Calculated properties

gas-phase dissociative ionization e⁻ + IrMeF2 → IrF2⁺ + CH3 + 2 e⁻ by PBE0-D3(BJ)//ωB97X-D3(BJ) (remark: not checked against measurements) → thermodynamic threshold (T = 0 K) 12.96 eV
amorphous YAl (a-YAl), generated by the melt-quench method, ionic motion neglected by PBEsol + Kubo-Greenwood (remark: the same calculation in r2SCAN missed its lab check on glasses; even the perfect host changes shape in PBEsol, so it may not keep this structure; a learned potential made the glass) → ρ_0 195 μΩ·cm
GaAs(100)-(2×2), ending in As dimers with one H each by r²SCAN+rVV10 (remark: a thin slab's edges, which may be those of its other face) → E_VBM vs. vacuum level -4.94 eV, absolute CBM position (vacuum level at 0) -3.65 eV
the reaction 13/4 [AlCl3]2(g) + TiI4(g) + 13/2 H2(g) → Al3Ti(s) + 13/4 AlCl2I(g) + 1/4 AlI3(g) + 13 HCl(g) by ωB97M(2) with measured sublimation enthalpies and rev-vdW-DF2's formation energy of the solid (remark: the same calculation in ωB97M-V missed its lab check) → reaction enthalpy ΔH at T = 298 K 16.52 eV
gaseous Ni(allyl)⁻, triplet, anion of: (allyl)nickel by r²SCAN-D4//ωB97X-D3(BJ) (remark: the singlet is spin-contaminated, so the true gap is probably about twice this) → singlet energy relative to the triplet (without ZPE) 0.22 eV
CH2C adsorbed on the Co(0001) surface by rev-vdW-DF2 → shortest C–Co bond length between adsorbate and surface 1.87 Å, d(C–C) in the adsorbate 1.39 Å, maximum C-H bond length within the adsorbate 1.10 Å
trisilylamine adsorbed on 4H-SiC(0001), with one H on each top Si atom, coverage 1.02 per nm², intact by RPBE-D3//r²SCAN+rVV10 (remark: not checked against measurements) → adsorption energy, defined as E(adsorbate/surface) − E(surface) − E(free adsorbate) -0.39 eV
amorphous In-Zn-O with In:Zn = 1:1, O atom (neighbours Zn at 1.98 Å (which has 4 O), Zn at 2.02 Å (4 O), Zn at 2.13 Å (4 O), In at 2.15 Å (6 O); 2.47 Å from the defect) at interstitial H (charge 0; as H on metal; nearest metals Zn at 1.7 Å, In at 2.1 Å, Zn at 2.4 Å, Zn at 2.9 Å and In at 3.0 Å) by LAK on r²SCAN geometries (remark: a learned potential made the glass; the structure isn't a minimum in HSE06; this form is never the stable one in HSE06) → N_s↑ − N_s↓ in the atom's PAW sphere 0.004 electrons, p-electron spin moment of the atom within its PAW sphere 0.109 electrons
one N atom replacing one O atom in a-InGaZnO4, at an O site originally bonded to Ga at 1.93 Å, Zn at 1.95 Å, Ga at 1.97 Å by DD-PBE0 (remark: a learned potential made the glass; not checked against measurements, and a related check on crystals missed; one site in one model; includes a lasting rearrangement of the glass) → transition level (-/+) below E_c 1.03 eV, transition level (-/+) above E_v 2.57 eV
reactant-side complex (gas-phase protolysis, WOCl4 + N2H4 → WO(NH2NH)Cl3 + HCl), singlet spin state by ωB97X-D3(BJ) → H–Cl separation for the bond created by the reaction 2.64 Å, Mayer bond order of the H–Cl bond formed in the reaction 0.02
Ru [P6_3/mmc, no. 194], unsupported (10-10) film with a thickness of 0.7 nm, made, ordered nitrogen adlayer of 8.7 atoms per nm² on top of a slab of 6 atomic layers, each face cut at a plane of ruthenium 0.78 Å above the next plane by RPBE on rescaled r²SCAN geometries (remark: this method missed its lab check on elements' work functions) → average work function of the top and bottom surfaces 5.05 eV
amorphous Al2O3 with 7.2 OH per nm², reaction [C5H7O2]* + Mo(PhEt)2 → [C5H7O2]Mo(PhEt)* + PhEt (Mo(PhEt)2 = bis(ethylbenzene)molybdenum) at a full inhibitor layer of acetylacetone (enol) (bound by Hacac + OH* → C5H7O2* + H2O; 3.6 per nm²), less one molecule per cell,, 1.11 nm² cell, gas at 10 Pa by transition-state theory on HSE06-D3(BJ)//r²SCAN+rVV10 (remark: not checked against measurements; a lower path may exist; crowded by its periodic images; from a constrained structure, not a true saddle; one patch of a glass that a learned potential made; the slab has a lower form; with estimated vibrations) → lg(r_net / s⁻¹) per site, competing pathways excluded, T = 150 °C -32.9, lg(r_net / s⁻¹) per site, competing pathways excluded, T = 250 °C -27.1, lg(r_net / s⁻¹) per site, competing pathways excluded, T = 350 °C -23.1
monoclinic Ga2O3, titanium at the gallium position, octahedrally coordinated Ga site, q = +1, defect density 1e20 cm⁻³, without phonon-carrier scattering, orientation-averaged by PBEsol (partly with r²SCAN force constants) + T-matrix and Boltzmann transport (remark: the same calculation in r2SCAN missed its lab check on dopants that give free carriers; the defect's scattering is probably a little low; the change in the bonds probably reaches beyond the atoms calculated) → thermal conductivity (lattice part, 200 K) 26.6 W/(m·K), thermal conductivity (lattice part, 400 K) 11.8 W/(m·K), thermal conductivity (lattice part, 600 K) 7.67 W/(m·K)
Ruddlesden-Popper Sr3Ti2O7 supercell (2 f.u.) in which Hf replaces 1 of the Ti atoms, stress-free, space group C2, the ideal Ruddlesden-Popper cell's axes a ≤ b by r²SCAN+rVV10 (remark: not checked against measurements) → lattice constant a 3.924 Å, unit-cell edge length b 3.924 Å, unit-cell dimension c 20.587 Å, volume per formula unit 158.50 Å³, average M–X–M angle between connected octahedra 172.0 °
Nb3 Te4 [P6_3/m, no. 176], crystal structure from r2SCAN by r2SCAN (remark: without dispersion, so weakly bound layers or chains may lie too far apart) → Sharvin conductance per unit area through the (0001) plane 0.301 ×10¹⁵ S/m², Sharvin conductance per unit area through the (10-10) plane 0.0423 ×10¹⁵ S/m², Sharvin conductance per unit area through the (11-20) plane 0.0419 ×10¹⁵ S/m², Sharvin conductance per unit area through the (10-11) plane 0.280 ×10¹⁵ S/m²
a shorted capacitor of polar (Pca21) Hf0.5Zr0.5O2 (001) between C-ended TaC(111) electrodes, 8 cation planes thick, ordered alloy, rock-salt TaC strained to fit the film, single domain, polarization counted from cubic fluorite by r²SCAN+rVV10 (remark: not checked against measurements; an electrode reconstructed; an interface reacted) → E_z in the film (+z along the out-of-plane polarization) 1.0 MV/cm
surface reaction CHCHCHCCHC(ads) + O(ads) → CCHCHCCHC(ads) + OH(ads) on Rh(111) by harmonic transition-state theory on optB88-vdW//rev-vdW-DF2 (remark: the same calculation in rev-vdW-DF2 missed its lab check on barriers) → log10(k_f/s⁻¹) at 200 °C, per site at unit coverages -0.3, log10(k_f/s⁻¹) at 300 °C, per site at unit coverages 2.1, log10(k_f/s⁻¹) at 400 °C, per site at unit coverages 3.8, log10 of the reverse reaction rate per site in s⁻¹ at unit coverages and 300 °C 2.0
a 2-atom Mo cluster on Mo(110), with half a layer of O in threefold hollows (2×1), lowest form found, including any reaction with the surface by RPBE (remark: the same calculation in r2SCAN+rVV10 missed its lab check; it reacts with the surface, and a lower structure may well be missing) → energy released per atom when isolated adatoms aggregate into the cluster (positive if exothermic) 1.00 eV, E_f/atom, referenced to the bulk metal 1.02 eV, average energy per atom needed to remove all atoms of the cluster from the surface to vacuum as free atoms 4.63 eV
BeSe [F-43m], inclusion of four hexagonally stacked layers on (111), both faces together by LDA on r²SCAN geometries → fault-induced potential step ΔV (electron potential energy), crossing towards the cation face -0.045 eV
AlN (wurtzite), Li content 8.33% and Ti content 16.7% of cation sites, zero stress, one Al36Ti8Li4N48 special quasirandom structure (SQS) by LDA (remark: the same calculation in r2SCAN+rVV10 missed its lab check) → k_t^2 16.7 %
amorphous SiO2 with 1.4 free OH per nm², etch step (*O)3Si(OH) + HF(g) + HF(g) → (*O)2SiF(OH) + *OH + HF(g) (HF breaking the Si-O back bond, with a second HF as the proton's relay), at the Si that starts bonded to O at 1.62, O at 1.64, O at 1.64 and O at 1.66 Å, whose 1.66 Å bond breaks, 1.45 nm² cell by RPBE//r²SCAN+rVV10 (remark: not checked against measurements; one patch of a glass that a learned potential made; one site of one small amorphous model; other bonds change too; the surface is metastable, as it has a lower form) → relative energy of the separated products (separated reactants = 0) -1.62 eV, ΔE_rxn from isolated reactants to adsorbed products (before desorption) -1.92 eV, E_des of the gaseous product 0.30 eV
gas-phase dissociative ionization e⁻ + Y(iPr-fmd)2 → Y(iPr-fmd) + iPr-fmd⁺ (rearranged) + 2 e⁻, iPr-fmd: N,N'-diisopropylformamidinato by PBE0-D3(BJ)//ωB97X-D3(BJ) (remark: not checked against measurements) → thermodynamic threshold (T = 0 K) 10.47 eV
wz-Al0.67Sc0.33N with a cation-site Lu concentration of 8.33%, zero stress, one Al28Sc16Lu4N48 special quasirandom structure (SQS) by r²SCAN+rVV10 (remark: this method missed its lab check) → ε_∞,⊥ 5.17, out-of-plane optical dielectric constant (parallel to c) 5.40
gas-phase reaction Mo(cyclo[CH2CHCHCHCHCHCH])(CO)2 + Si(NH2)4 → MoH(cyclo[CH2CHCHCHCHCHCH])(NHSi(NH2)3)(CO)2, second reactant: a molecular model of an amino group; surface modeled: silicon nitride by transition-state theory with Eckart tunneling on r²SCAN-D4//ωB97X-D3(BJ) (remark: not checked against measurements) → log10 k_HPL at 100 °C (k in cm³/molecule/s) -16.2, log10 k_HPL at 200 °C (k in cm³/molecule/s) -16.0, log10 k_HPL at 300 °C (k in cm³/molecule/s) -15.9, log10 k_HPL at 400 °C (k in cm³/molecule/s) -15.7
IrSi(011) surface step from IrF2* + H* to IrF* + HF* (terminating layer Si, crystal axes b < a < c) by r²SCAN+rVV10//rev-vdW-DF2 (remark: the same calculation in rev-vdW-DF2 missed its lab check; an earlier saddle may be higher) → E_a relative to separately adsorbed reactants 0.32 eV
amorphous In-Ga oxide (In:Ga = 1:1), O atom (bonded to 1 In and 2 Ga; 3.91 Å from the defect) at interstitial H (charge -1; as a hydroxyl; nearest metals Ga at 2.4 Å, In at 2.6 Å, Ga at 2.9 Å, Ga at 3.0 Å and Ga at 3.1 Å) by LAK on r²SCAN geometries (remark: such values missed their lab check; a learned potential made the glass; metals trap two of the electrons, and in HSE06 such forms are almost never as stable as charge +1; includes a lasting rearrangement of the glass) → ¹⁷O quadrupolar coupling constant C_Q 5.13 MHz
Co1 Si2 [Fm-3m, no. 225], randomly distributed substitutional Ge on Si sites, 12.1 defects per 100 lattice sites, i.e. 18% of the Si sublattice by PBEsol → r.m.s. atomic displacement √⟨u²⟩ relative to the lattice sites 0.04 Å, largest principal strain against the perfect crystal at equal volume (in any cell, uncertain by up to 2 points) 0.4 %
(-111) facet of monoclinic HfO2 hydroxylated to 2.3 terminal and 2.3 bridging OH sites per nm², band of the antisymmetric Hf-O stretch of O bonded to three Hf (mixed with the skeletal bend at Hf bonded to seven O; antisymmetric Hf-O stretch of O bonded to two Hf; one mode per cell) at the reacting site after the step (O)2HfCl2* + H2O → (O)2HfCl(OH)* + HCl (earlier: HfCl4 binds at O-H and loses Cl as HCl, then the grafted group loses Cl as HCl to another O-H), lateral cell size 1.3 nm² by r²SCAN+rVV10 (remark: not checked against measurements; the product may have lower forms) → IR band intensity per simulation cell (electric field along the surface normal) 220 km/mol
sulfur–nickel neutral-atom pair in isolation, energy: CM frame, scattering: classical, potential: repulsive part, state: lowest found by scalar-relativistic r²SCAN (remark: not checked against measurements) → transport cross-section σ_tr at E = 100 eV 2.84 Å², transport cross-section σ_tr at E = 300 eV 1.75 Å², transport cross-section σ_tr at E = 1000 eV 0.921 Å², transport cross-section σ_tr at E = 3000 eV 0.434 Å²
pristine (010) facet of Pnma NiSi (smallest lattice constant b), Cl atom (bonded to Si, and to Si of the surface) of intact adsorbed SiCl4, coverage 0.89 × 10¹⁴ cm⁻² by RPBE ΔSCF on r²SCAN+rVV10 geometries (remark: its lab check passed, but had no case like this; the thin slab distorts; the surface is metastable, as it has a lower form; at best metastable, as a reacted form is lower) → binding energy of the Cl 2p3/2 photoemission line (zero at the Fermi level, calibrated using one measured line) 199.64 eV
Si, substitutional selenium neighboring the vacancy, total spin moment of 2 μB in the 0 charge state and 1 μB in the -1 charge state by DD-r²SCAN (remark: the spin is unsure) → ΔQ (0/-1) 2.14 amu^½ Å, largest atom displacement on changing charge state, 0/-1 0.19 Å
oxygen interstitial (O_i) in a-In-Ga-Zn-O with In:Ga:Zn = 3:2:1, at a site where it rests at charge 0 as a peroxide ion, with O bonded to Ga at 1.93 Å, In at 2.28 Å, and O bonded to In at 2.25 Å, Fermi level at the conduction band minimum, against ½O2 by r2SCAN (remark: a learned potential made the glass; not checked against measurements, and a related check on crystals missed; a single hole may be bound too weakly; one site in one model; a lower form of another sort isn't counted) → E_f (q = -1) 0.64 eV